DFT results

| compound | symmetry | theory | c33 [GPa] | c44 [GPa] | isotropic Poisson ratio (VRH) | speed of sound (longitudinal, polycrystalline) [km/s] | transverse sound velocity vt of the polycrystalline aggregate [km/s] | Debye temperature ΘD from the average sound velocity [K] |
|---|---|---|---|---|---|---|---|---|
| HfZrAg | P4/mmm | DFT-PBEsol | 152.2 | 73.39 | 0.317 | 4.230 | 2.190 | 267.8 |
| AgRhTi4 | P4/mmm | DFT-PBEsol | 174.8 | 89.42 | 0.304 | 5.764 | 3.059 | 405.4 |
| GeMgO6Y2 | R-3 | DFT-PBEsol | 240.6 | 51.74 | 0.301 | 6.272 | 3.347 | 501.6 |
| C4SiTiW2 | P3m1 | DFT-PBEsol | 345.9 | 47.18 | 0.372 | 5.961 | 2.691 | 393.8 |